| compound | space group | system | method | remark | result |
|---|---|---|---|---|---|
| GaP | F-43m | in shear on (111) along [1-10], other stresses relaxed | PBEsol | - | true shear stress (at 21% shear strain) 7.23 GPa; true shear stress (at 24.5% shear strain) 7.60 GPa; true shear stress (at 28% shear strain) 7.76 GPa; true shear stress (at 31.5% shear strain) 7.58 GPa; true shear stress (at 35% shear strain) 7.31 GPa |
| 4H-SiC | - | complex formed by scandium substituting for silicon and gallium substituting for silicon, lowest-energy structure taken separately for each charge | HSE06 | the spin is unsure; not checked against measurements | lowest principal value of the elastic dipole (positive if it expands the crystal) (charge 0) 12.5 eV; middle principal value of the elastic dipole (positive if it expands the crystal) (charge 0) 22.0 eV; highest principal value of the elastic dipole (positive if it expands the crystal) (charge 0) 22.1 eV |
| amorphous 10:1:1 indium-gallium-zinc oxide | - | In atom (bonded to 5 O; 3.84 Å from the defect) at an O vacancy (charge 0; the missing O was bonded to 2 In, 1 Ga and 1 Zn; nearest metals In at 1.4 Å, Ga at 1.7 Å, In at 2.5 Å, Zn at 2.6 Å and In at 3.5 Å) | r2SCAN | such values missed their lab check, which had only other elements; a learned potential made the glass | quadrupole coupling C_Q of ¹¹⁵In 158 MHz; field-gradient asymmetry η 0.81 |
| O vacancy in the interface region of SiO₂ on relaxed Si₀.₂₅Ge₀.₇₅(001) | - | layer: amorphous SiO₂, distance from interface 2: 1.6 Å, bonded atoms: 2 Si | HSE06 | one site in one model; one charge is only metastable; this method missed its lab check; includes rebonding | mass-weighted displacement ΔQ between the charge states (+2/0) 18.3 amu^½ Å |
| hydroxylated α-Al₂O₃(0001) with a bridging OH density of 15.3 nm⁻² | - | band of the Al-O stretch of OH bonded to two Al and Mo (mixed with the Al-O stretch of O bonded to two Al and Mo; one mode per cell) at the reacting site after the step O-H* + O-MoF5* → (O)2MoF4* + HF (earlier: MoF6 binds at O-H and loses F as HF), slab model with a cell area of 1.4 nm² | PBEsol | not checked against measurements; the product may have lower forms; less sure, as it couples to atoms that were held; rough, from few k-points | infrared intensity (per cell, summed over both in-plane directions) 8.5 km/mol |
| unsupported (001) nanosheet comprising 6 cationic layers of orthorhombic Pca21-ZrO₂ | - | polar axis [001], 1×2 slab with 2 OH⁻ added to the positively poled face and 2 H⁺ to the negatively poled face, 2 Zr replaced by Sm and 1 O removed per 53 Å² cell, Sm in the outermost cation layer of the positively poled face | LDA on r2SCAN+rVV10 geometries | the same calculation in r2SCAN+rVV10 missed its lab check; includes a lasting rearrangement of the host; the doped film is only metastable with the dopants in the middle; includes a rearrangement of a face with the dopants in the middle | segregation energy from the film's middle (negative if favorable) -0.293 eV per Sm |
| amorphous In-Ga-Zn oxide (In:Ga:Zn = 2:1:3) | - | Zn atom (bonded to 4 O; 3.95 Å from the defect) at an O vacancy holding one H (charge -1; as H on metal; the missing O was bonded to 2 In and 2 Zn; nearest metals Zn at 1.5 Å, In at 1.7 Å, Zn at 2.1 Å, In at 2.5 Å and In at 3.5 Å) | r2SCAN | not checked against measurements; a learned potential made the glass; it may ionize in a larger cell; metals trap two of the electrons, and in HSE06 such forms are almost never as stable as charge +1; without the cell's charged background, about 0.2 eV higher per unit of positive charge; with the core hole its sign may differ | initial-state Zn 1s binding-energy shift (relative to its element's mean in the defect-free film) 0.18 eV; initial-state Zn 1s binding-energy shift (relative to the same atom without the defect) 0.04 eV |
| zinc-blende BP | F-43m | H on P's site, charge +2, H relaxed off the site, no free-carrier scattering | r2SCAN + T-matrix and Boltzmann transport | this method missed its lab check on dopants that give free carriers | lattice thermal conductivity at 300 K (1e17 defects/cm³) 470 W/(m K); lattice thermal conductivity at 300 K (1e18 defects/cm³) 449 W/(m K); lattice thermal conductivity at 300 K (1e19 defects/cm³) 333 W/(m K); lattice thermal conductivity at 300 K (1e20 defects/cm³) 137 W/(m K) |
| wurtzite GaN | P6₃mc | complex formed by magnesium substituting for gallium and beryllium substituting for gallium, charge -1, spin 1/2, about C1 symmetry, nucleus: Mg with 4 N at 2.01 to 2.21 Å, part of the defect, 2.21 Å from the atom with the most spin | HSE06 | the isotropic part lacks core polarization | isotropic ²⁵Mg hyperfine coupling a 3.46 MHz; axial ²⁵Mg hyperfine coupling b (A∥ = a + 2b) -2.15 MHz |
| (2×2)-O/Ru(0001) (0.25 ML, hcp hollow) | - | F atom (bonded to C, and to Ru of the surface) of intact adsorbed CF2, at a coverage of 0.99/nm² | PBEsol ΔSCF on r2SCAN+rVV10 geometries | not checked against measurements; at best metastable, as a reacted form is lower | core-level F 1s binding-energy shift (relative to F bonded to C in gaseous CF2, after adding the adsorbate-free surface's work function) -4.77 eV |
| amorphous Ga-Zn oxide (Ga:Zn = 1:5) | - | O atom (bonded to 2 Ga and 2 Zn at 1.89 to 2.12 Å), defect-free, quenched sample 3 | LAK on r2SCAN geometries | such values missed their lab check; a learned potential made the glass; the sign means little, as η is near 1 | quadrupole coupling C_Q of ¹⁷O -2.07 MHz |
| NbC | Fm-3m | Cr migration by the vacancy mechanism, on Nb's site, paired with a vacancy of Nb | RPBE on r2SCAN geometries | the same calculation in r2SCAN missed its lab check; the ideal crystal is unstable in this method | activation energy of diffusion at a fixed vacancy concentration 4.23 eV |
| an O vacancy in amorphous In-Ti oxide (In:Ti = 5:1) | - | mean over sites | DD-PBE0 | a learned potential made the glass; leaves out levels buried in the valence band, so may be too shallow; some of its traps are shallow in r2SCAN, and may ionise in a larger cell | filled Kohn-Sham defect level relative to the conduction band minimum (charge 0) -1.73 eV |
| alpha-quartz GeO₂ | P3₁21 | aluminum substituting for germanium, charge +1, spin 1, about C2 symmetry, nucleus: Al with 4 O at 1.68 to 1.84 Å, part of the defect, 1.84 Å from the atom with the most spin | DD-PBE0 on HSE06 geometries | - | quadrupole coupling eQVzz/h of ²⁷Al -19.4 MHz; net spin on the atom (in its Voronoi cell) -0.015 electrons |
| baddeleyite-type HfO₂ | - | complex formed by magnesium substituting for hafnium and carbon substituting for oxygen, charge -1, spin 1/2, on the O site with 3 Hf at a mean 2.08 Å, about C1 symmetry, nucleus: O with 4 Hf at 2.11 to 2.28 Å, 2.54 Å from the atom with the most spin | HSE06 | this charge is never the stable one | isotropic ¹⁷O hyperfine coupling a -16.1 MHz; axial ¹⁷O hyperfine coupling b (A∥ = a + 2b) -4.52 MHz; net spin on the atom (in its Voronoi cell) 0.034 electrons; net s spin on the atom (in its PAW sphere) 0.002 electrons; net p spin on the atom (in its PAW sphere) 0.019 electrons |
| Al(CH₃)ClF* dissociation to Al(CH₃)Cl* + F* on the RuAl(110) surface exposing both Al and Ru | - | - | harmonic transition-state theory on optB88-vdW//rev-vdW-DF2 | the same calculation in rev-vdW-DF2 missed its lab check on barriers; no saddle was found on the path | log10 of the forward rate constant in s⁻¹ (200 °C) 7.3; log10 of the forward rate constant in s⁻¹ (300 °C) 8.5; log10 of the forward rate constant in s⁻¹ (400 °C) 9.4; log10 of the reaction probability per collision from the gas (300 °C) 0.0 |